Calculated properties

PbMn4S8 [R-3m] / DFT-HSE06 / theoretical band gap: 0.00 eV
Al4La3Pd2 [C2/m] / DFT-r2SCAN / theoretical band gap: 0.00 eV
YIr [Pnma] / DFT-r2SCAN / theoretical band gap: 0.00 eV
Cs2O12Te3Zr [R-3m] / DFT-HSE06 / theoretical band gap: 3.51 eV
NiPtSn2Zn3 [P6_3/mmc] / DFT-HSE06 / theoretical band gap: 0.00 eV
Ag5AtF4 [C2/m] / DFT-r2SCAN / theoretical band gap: 0.00 eV
CuInNi4Se8 [F-43m] / DFT-r2SCAN / theoretical band gap: 0.00 eV
Li2BeSiO4 (lithium beryllium silicate) [Pc] / DFT-HSE06 / theoretical band gap: 8.04 eV
FeOF (iron(III) oxyfluoride) [Pmn2_1] / DFT-HSE06 / theoretical band gap: 3.90 eV
Ba3Y2O5Cl2 [I4/mmm] / DFT-HSE06 / theoretical band gap: 5.18 eV
Cl2Cs2I2Pu [I4/mmm] / DFT-HSE06 / theoretical band gap: 1.18 eV
Mo6Na9O24Sc [R-3] / DFT-HSE06 / theoretical band gap: 5.72 eV
C20H12N2O2 [P-1] / r2SCAN+rVV10 / theoretical band gap: 1.46 eV
zinc-blende cadmium(II) oxide / DFT-HSE06 / theoretical band gap: 0.99 eV [experiment: CdO (rock-salt, Fm-3m): band gap 0.8 eV (298 K, indirect)]
Br2H3K5 [C2/m] / DFT-HSE06 / theoretical band gap: 4.49 eV
CsPuSe2 [R-3m] / DFT-HSE06 / theoretical band gap: 1.56 eV
La7N5P [Cmcm] / DFT-HSE06 / theoretical band gap: 0.00 eV
Ba2CeN4Th [P2/m] / DFT-r2SCAN / theoretical band gap: 0.31 eV
C14H22N2Sn [Cmcm] / DFT-HSE06 / theoretical band gap: 2.52 eV
K4Sm3TbTe8 [R-3m] / DFT-HSE06 (remark: 4f levels left out) / theoretical band gap: 1.86 eV
Bi2NiO8Sb [Cmmm] / DFT-HSE06 / theoretical band gap: 0.00 eV
Mg2Ti [P-3m1] / DFT-r2SCAN / theoretical band gap: 0.00 eV
Mg2Ni [I4/mmm] / DFT-r2SCAN / theoretical band gap: 0.00 eV
Fe3Mo [Fm-3m] / DFT-r2SCAN / theoretical band gap: 0.00 eV